r2SCAN run on LaRh2Zn5 [Immm] finished: volume per atom = 17.4 A^3/atom
r2SCAN-L run on Rb2OsF6 [Fm-3m] finished: magnetization M = 0.22 μB/atom